First-principles data

| compound | space group | method | electron effective mass [mₑ] |
|---|---|---|---|
| KCuHfSe2S | Cmcm | r2SCAN | 0.59 |